First-principles data

| Formula | Method | d(Ir_ads–Al_surf), shortest [angstrom] | Shortest adsorbate-surface Ir-Ir bond length [angstrom] | d(C_ads–Ir_surf), shortest [angstrom] | Longest iridium-carbon bond length in the adsorbate [angstrom] | Longest carbon-carbon bond length in the adsorbate [angstrom] | Longest carbon-oxygen bond length in the adsorbate [angstrom] |
|---|---|---|---|---|---|---|---|
| Ir(CH3C(CH2)CH3)(CO)3 adsorbed on Al/Ir-terminated IrAl(110) | rev-vdW-DF2 | 2.51 | 2.88 | 2.00 | 2.26 | 1.51 | 1.18 |